Simulation summary

Ru(0001) with one hcp-bound O atom per four top-layer Ru atoms (2×2 periodicity), surface Ru atom (bonded to 9 Ru, and to O of the adsorbate; 1.2 Å below the adsorbate-free surface's top heavy atom) beside intact adsorbed Si(OEt)4, 0.99 nm⁻² coverage / RPBE ΔSCF on r2SCAN+rVV10 geometries (remark: its lab check passed, but had no case like this) / BE(Ru 3d5/2) relative to the Fermi edge with single-line experimental calibration: 279.61 eV / ΔEB(Ru 3d5/2) relative to the substrate line: -0.39 eV